With HISS, we obtain for SbSO (space group I4/mmm) (+2% uniaxial strain along [110], other dimensions held) (remark: doubtful) a calculated direct band gap of 1.603 eV.